Simulation summary

- MnNi4Zn (C2/m): r2SCAN E_form -0.12 eV/atom
- KRuO3 (R-3): r2SCAN E_form -1.40 eV/atom